At the PBE+D3(BJ) level, InGa3P4 in Cm, monoclinic shows a calculated minimum direct band gap of 1.217 eV. At the AM05 level, a neutral V_F center in rutile manganese(II) fluoride in P4_2/mnm, tetragonal (periodic cell with 24 atoms) shows a net spin magnetization integrated over the cell of 1 μB and a maximum local spin moment of 4.129 μB.